Calculated properties

* low quartz (SiO2), Cr on the Si site, charge +1, spin 1/2, about C2 symmetry, nucleus: Cr with 4 O at 1.67 to 1.68 Å, part of the defect and with the most spin: DD-PBE0 on HSE06 geometries (remark: transition-metal guests' couplings missed their lab check; the orbital term is left out, and may be large) axial ⁵³Cr hyperfine coupling b (A∥ = a + 2b) -24.6 MHz